First-principles data

| compound | space group | method | mean atomic volume [Å3/atom] |
|---|---|---|---|
| trigonal ZrV$_5$CN$_5$ | P3m1 | r2SCAN | 9.2 |